[HSE06 ΔSCF] SiO2 on 4H-SiC(11-20), Si atom (bonded to 3 C at 1.89 to 1.94 Å and 1 Si at 2.43 Å; 1.5 Å from the defect's centre; 0.7 Å into the 4H-SiC from the interface) at an O vacancy (charge 0; 0.6 Å into the amorphous SiO2 from the interface) in a stack (remark: atoms' shifts narrowly missed their lab check; one small model of the interface; the frozen core made Si's shifts 12% too large in test molecules): Si 2p XPS peak shift toward higher binding energy relative to the mean line inside defect-free 4H-SiC = -0.06 eV
[ωB97M-V/C-PCM//B3LYP-D4] Si-O bond breaking by acid hydrolysis (H3O⁺, aqueous) in the SiF3-OSiH3 cluster model of SiO2, 2 added explicit waters, c(etchant) = 1 mol/L, along the associative path (remark: this method missed its lab check; the change with temperature is unreliable; probably too high, as the hydronium must stay beside the bond): base-10 logarithm of the per-bond Eyring rate in s⁻¹ at 80 °C and an etchant concentration of 1 mol L⁻¹ = -2.0, base-10 logarithm of the per-bond Eyring rate in s⁻¹ at 160 °C and an etchant concentration of 1 mol L⁻¹ = -0.9
[transition-state theory on RPBE with PBEsol's prefactor] Co on Cu(111)-supported pseudomorphic bilayer Ni (one adatom) (remark: not checked against measurements; the added element's arrangement is assumed): adatom hop rate per path along the easy diffusion direction at 25 °C = 4.1e+10 s⁻¹, adatom hop rate per path along the easy diffusion direction at 100 °C = 9.8e+10 s⁻¹
[r²SCAN ΔSCF on r²SCAN+rVV10 geometries] F-terminated amorphous HfO2 (6.7 F nm⁻²), F atom (bonded to B, and to Hf of the surface; one of 2 alike) of intact adsorbed BF3, surface coverage 0.84 nm⁻² (remark: not checked against measurements; one small patch, and a learned potential made the glass; the surface is metastable, as it has a lower form): F 1s binding energy shift relative to F bonded to B in gas-phase BF3 = -2.88 eV, initial-state contribution to the F 1s core-level shift relative to F bonded to B in gas-phase BF3 = -0.65 eV, final-state contribution to the F 1s core-level shift relative to F bonded to B in gas-phase BF3 = -2.23 eV
[r²SCAN-D4//ωB97X-D3(BJ)] gas-phase dissociation YCl2(OSiMe3) → YCl2 + OSiMe3 (remark: not checked against measurements): ΔE_diss(0 K) = 5.64 eV
[ωB97M-V/SMD//B3LYP-D4] intermediate IM2 in the Si-Ge bond-breaking reaction of HF2⁻(aq) with the SiGe model cluster SiF3-Ge(SiH3)3, 3 further explicit waters, etchant at 1 mol/L, associative path; at this point: adduct: Wiberg bond order between the central Si and the leaving Ge = 0.69, central Si atomic charge (IAO) = 1.79 e, IAO atomic charge on the departing Ge atom = -0.39 e
[r²SCAN with HSE06 band edges] cubic La2O3 (Ia-3), interstitial W (remark: a lower state may be missing; spin-orbit coupling matters here, and is left out; less sure for a partly filled d or f shell; r2SCAN misplaces the host's 4f levels; an unsure finite-size correction; a charge may not be stable; the host's gap may be too narrow): (+5/+4) thermodynamic transition level above the valence band edge = 2.26 eV, (+5/+4) thermodynamic transition level below the conduction band edge = 2.66 eV, (+4/+3) thermodynamic transition level above the valence band edge = 2.43 eV, (+4/+3) thermodynamic transition level below the conduction band edge = 2.50 eV
[rev-vdW-DF2] reaction SiH3Cl* → SiH3* + Cl* on Ni-terminated δ-Ni2Si(100) (axes b < a < c) precovered with 13.4 Si per nm², supercell area of 1.05 nm²: dTS(Si-Cl), breaking bond = 2.28 angstrom, magnitude of the imaginary frequency at the transition state in the rigid-slab approximation = 136 cm-1, q_Bader(ads) at the TS = -0.24 e, zero-point vibrational energy correction to the forward reaction barrier = -0.05 eV
[r²SCAN ΔSCF on r²SCAN+rVV10 geometries] hydroxylated α-cristobalite SiO2(101) (single silanols, 4.9 OH/nm²), O atom (in C4H12NO3Si; bonded to H and O; donating an H bond to O) of the adsorbed product of the step O-SiH2(NEt2)* + O3 → O-SiH(NEt2)(OOOH)* (earlier: SiH2(NEt2)2 binds at O-H and loses NEt2 as HNEt2), surface coverage 0.61 nm⁻² (remark: not checked against measurements; the product may have lower forms): initial-state O 1s CLS vs O bonded to O in O3(g) = -0.64 eV
[transition-state theory on r²SCAN+rVV10] GeSe2 (amorphous), one He atom, at one cell's bottleneck, in a ring of 10 Ge and 10 Se atoms, centred 2.5 Å from the nearest atom of the undisturbed glass, closest contact He to Se 2.70 Å (remark: not checked against measurements; a learned potential made the glass; uncertain by an order of magnitude or more; a real film may be far more permeable): decimal logarithm of the permeability P (mol m⁻¹ s⁻¹ Pa⁻¹) of that simulation cell in the dilute-gas limit at 25 °C = -16.8, decimal logarithm of the permeability P (mol m⁻¹ s⁻¹ Pa⁻¹) of that simulation cell in the dilute-gas limit at 200 °C = -15.4, decimal logarithm of the permeability P (mol m⁻¹ s⁻¹ Pa⁻¹) of that simulation cell in the dilute-gas limit at 400 °C = -14.7
[r²SCAN] InAs (F-43m) with 6.25% of the As atoms replaced by Sb (1.1×10²¹ cm⁻³), without spin-orbit coupling, r2SCAN+rVV10 cell size and shape kept as before doping, periodically spaced neutral dopants (remark: not checked against measurements): CB group velocity divided by that of the pristine host, corrected for supercell folding and taken at the level one electron per impurity atom would reach = 1, Bloch character of the unfolded conduction band at the filling level for one electron per dopant atom = 96 %, contribution of antimony orbitals to the conduction band at the hypothetical Fermi surface for one electron per dopant = 2.6 %, CB weight on replaced host atom (undoped, at EF for n = N_dopant) = 2.8 %
[ωB97M-V//ωB97X-D3(BJ)] InF2 + GeH3F abstraction channel of the gas-phase InF3 + GeH3 reaction: ΔH of reaction at 298 K = -103.9 kJ mol⁻¹, Gibbs free energy change for the reaction at 100 °C and 1 bar = -105.7 kJ mol⁻¹, Gibbs free energy change for the reaction at 200 °C and 1 bar = -106.1 kJ mol⁻¹, Gibbs free energy change for the reaction at 300 °C and 1 bar = -106.5 kJ mol⁻¹, Gibbs free energy change for the reaction at 400 °C and 1 bar = -106.8 kJ mol⁻¹